* gaseous Al2Me6⁻, doublet, rearranged, anion of: trimethylaluminium dimer: ωB97X-D3(BJ) aluminum–aluminum distance 2.839 angstrom, minimum Al-C distance 1.999 angstrom
* gaseous Al2Me6⁺, doublet, cation of: trimethylaluminium dimer: ωB97X-D3(BJ) aluminum–aluminum distance 2.578 angstrom, minimum Al-C distance 1.929 angstrom